First-principles data

formula  space group  case  functional  remark  result
4H-carborundum  -  Ni_C defect, polytype 4H, quasicubic carbon site, 1×10^20 charge-neutral defects per cm³, mean over all directions  HSE06 (partly with r²SCAN force constants) + T-matrix and Boltzmann transport  the same calculation in r2SCAN missed its lab check; from a small supercell, whose images affect the defect strongly  phonon thermal conductivity at 300 K with the defect's mass mismatch but unchanged force constants 243 W/mK; κ_lat at 300 K with the defect modeled as a pure force-constant perturbation 127 W/mK
MgO (magnesia)  Fm-3m  In_Mg defect, +1 charge state, excluding phonon scattering by free carriers  PBEsol (partly with r²SCAN force constants) + T-matrix and Boltzmann transport  the same calculation in r2SCAN missed its lab check on dopants that give free carriers; the defect's scattering is probably a little low  lattice thermal conductivity κ_L (300 K, 1e17 defects/cm³) 54.2 W/mK; k_L (300 K, defect conc. 1e18 cm⁻³) 53.9 W/mK; lattice thermal conductivity at 300 K for a defect concentration of 1 × 10¹⁹ cm⁻³ 51.7 W/mK; κ_L at 300 K with 1 × 10²⁰ defects/cm³ 40.6 W/mK; phonon thermal conductivity at 300 K and a defect density of 1 × 10²¹ cm⁻³ 18.8 W/mK
C  Fd-3m  Te on C's site, charge -1, 1 unpaired electron, Te relaxed off the site, no free-carrier scattering  r²SCAN + T-matrix and Boltzmann transport  this method missed its lab check on dopants that give free carriers; leaves out scattering by the defect's spin or reorientation  lattice thermal conductivity κ_L (300 K, 1e17 defects/cm³) 2300 W/mK; k_L (300 K, defect conc. 1e18 cm⁻³) 2030 W/mK; lattice thermal conductivity at 300 K for a defect concentration of 1 × 10¹⁹ cm⁻³ 1140 W/mK; κ_L at 300 K with 1 × 10²⁰ defects/cm³ 323 W/mK